LAK predicts that ilmenite-type LiAsO3 has a computed excess of the least direct gap over the band gap in LAK of 0.22 eV.